| crystal | case | method | remark | shortest bond from adsorbate Ni to surface Si [Å] | shortest bond from adsorbate Ni to surface Ni [Å] | shortest bond from adsorbate N to surface Ni [Å] | shortest bond from adsorbate N to surface Si [Å] | longest C-N bond length within the adsorbate [Å] | longest C-C bond length within the adsorbate [Å] |
|---|---|---|---|---|---|---|---|---|---|
| Ni(Me-amd)2 adsorbed on Ni/Si-terminated NiSi(111) precovered with 2.6 N(CH3)2 per nm² | 1.54 nm² cell, Me-amd: N,N'-dimethylacetamidinate | rev-vdW-DF2 | the surface itself rearranges; a bond is so stretched that an adsorbate may be little more than its pieces; the layer rearranges into a higher form than its reference, and a lower one may exist | 2.15 | 2.54 | 2.02 | 1.87 | 1.46 | 1.51 |